[PBEsol ΔSCF on r2SCAN+rVV10 geometries] bare CoSi2(111), ending in a Si-Co-Si trilayer, C atom (bonded to H and 2 O) of intact adsorbed HCOOH, coverage 0.91 per nm² (remark: its lab check passed, but had no case like this; at best metastable, as a reacted form is lower): core-level C 1s binding energy (from the Fermi level, calibrated to one measured line) = 287.34 eV
[r2SCAN ΔSCF on r2SCAN+rVV10 geometries] α-cristobalite SiO2(101) surface with 4.9 single silanol groups per nm², C atom (in C6H14NSi; bonded to 3 H and Si; one of 2 alike) of the adsorbed product of the step O-H* + SiMe3(NC4H8) → O-SiMe2(NC4H8)* + CH4, adsorbed at a surface density of 0.61 × 10¹⁴ per cm² (remark: its lab check passed, but had no case like this; the product may have lower forms): core-level C 1s binding energy (from the vacuum level of the adsorbate-free surface, calibrated to one measured line) = 289.92 eV
[HSE06 ΔSCF on r2SCAN+rVV10 geometries] pristine α-Al2O3(0001), C atom (bonded to 2 H, O and C) of intact adsorbed EtOH, adsorbed at a surface density of 0.73 × 10¹⁴ per cm²: core-level C 1s binding energy (from the vacuum level of the adsorbate-free surface, calibrated to one measured line) = 292.66 eV
[PBEsol ΔSCF on r2SCAN+rVV10 geometries] Ru(0001) with 1 ML of H in fcc sites, C atom (bonded to H and 2 N; C-N 1.33 to 1.35 Å) of intact adsorbed 1,2,4-triazole, adsorbed at a surface density of 0.99 × 10¹⁴ per cm² (remark: its lab check passed, but had no case like this): core-level C 1s binding energy (from the Fermi level, calibrated to one measured line) = 285.92 eV
[r2SCAN ΔSCF on r2SCAN+rVV10 geometries] O(2×1)/Mo(110) with threefold-hollow adsorption at θ_O = 0.5, C atom (in C2H5O; bonded to 3 H and C) of reacted Si(OEt)4 (split into C6H15O3Si (on Mo and O) and C2H5O (on Mo)), adsorbed at a surface density of 0.89 × 10¹⁴ per cm² (remark: its lab check passed, but had no case like this; other products may be lower): core-level C 1s binding energy (from the Fermi level, calibrated to one measured line) = 284.93 eV
[HSE06 ΔSCF on r2SCAN+rVV10 geometries] hydroxylated monoclinic HfO2(-111) surface (2.3 terminal OH/nm², 2.3 bridging OH/nm²), C atom (bonded to H and 2 C; one of 5 alike) of intact adsorbed PhSH, adsorbed at a surface density of 0.76 × 10¹⁴ per cm² (remark: its lab check passed, but had no case like this): core-level C 1s binding energy (from the vacuum level of the adsorbate-free surface, calibrated to one measured line) = 289.81 eV
[PBEsol ΔSCF on r2SCAN+rVV10 geometries] bare, unpassivated amorphous InGaZnO4, C atom (bonded to 3 H and N; one of 8 alike) of intact adsorbed Ti(NMe2)4, adsorbed at a surface density of 0.86 × 10¹⁴ per cm² (remark: its lab check passed, but had no case like this; one small patch, and a learned potential made the glass; at best metastable, as a reacted form is lower): core-level C 1s binding energy (from the vacuum level of the adsorbate-free surface, calibrated to one measured line) = 291.05 eV
[HSE06 ΔSCF on r2SCAN+rVV10 geometries] bare Si(100) p(2×2) surface with tilted dimers, C atom (in CH3; bonded to 3 H, and to Si of the surface; one of 2 alike) of reacted InMe3 (split into CH3In (on Si) and 2 × CH3 (on Si)), adsorbed at a surface density of 0.85 × 10¹⁴ per cm² (remark: its lab check passed, but had no case like this; other products may be lower): core-level C 1s binding energy (from the vacuum level of the adsorbate-free surface, calibrated to one measured line) = 289.00 eV